DFT results

According to LDA, BaScF5 (P4/mmm) has an average high-frequency dielectric constant of 2.955, a long-wavelength refractive index n∞ averaged over polarisation directions of 1.719 and a double refraction (ne − no) of -0.051.
According to HLE16, InGa2AlO6 (indium gallium aluminum oxide) (R-3) (-0.75% (0001) biaxial strain) has an average high-frequency dielectric constant of 3.347, a long-wavelength refractive index n∞ averaged over polarisation directions of 1.829 and a double refraction (ne − no) of -0.136.
At the PBEsol level, Rb2Au2SeS3 (Amm2) shows an average high-frequency dielectric constant of 6.654 and a long-wavelength refractive index n∞ averaged over polarisation directions of 2.579.
At the r²SCAN+D3(BJ)-ATM level, La2SeO5 (Aem2) (under an applied pressure of 8 GPa) shows an average high-frequency dielectric constant of 3.981 and a long-wavelength refractive index n∞ averaged over polarisation directions of 1.995.
At the r²SCAN+D3(BJ) level, Al2Sn4O11 (aluminum tin oxide) (P-1) shows an average high-frequency dielectric constant of 3.527 and a long-wavelength refractive index n∞ averaged over polarisation directions of 1.878.
At the r²SCAN level, Cs2RbKCl2F2 (P2/m) shows an average high-frequency dielectric constant of 2.179 and a long-wavelength refractive index n∞ averaged over polarisation directions of 1.476.
According to AM05, CdHOBr (P63mc) (+4.5% (0001) biaxial strain, out-of-plane dimension fixed) has an average high-frequency dielectric constant of 4.089, a long-wavelength refractive index n∞ averaged over polarisation directions of 2.022 and a double refraction (ne − no) of -0.130.
According to PBEsol, Rb2CaMgSb2 (rubidium calcium magnesium antimonide) (P-4m2) (remark: doubtful) has an average high-frequency dielectric constant of 7.011 and a long-wavelength refractive index n∞ averaged over polarisation directions of 2.648.